Computed values

cubic Y₂O₃ (Ia3̄), ruthenium substituting for yttrium (RuY), substitutional site 8a, coordination number 6 with O ligands, mean bond length at the site 2.28 Å by r2SCAN with HSE06 band edges (remark: less sure for a partly filled d or f shell; a charge may not be stable; an unsure finite-size correction; the carriers may be the host's own; the host's gap may be too narrow) → transition level above valence band (-3/-4) 5.49 eV, transition level below conduction band (-3/-4) 0.16 eV
a Si dangling bond (backed by two Si and one O) with added F near the interface of SiO2 on Si(001), 1.3 Å into the Si from interface 1 by DFT-HSE06 (remark: one site in one model; shallow levels aren't counted; a lower structure may be missing) → stable charge across the gap of Si 0.00 e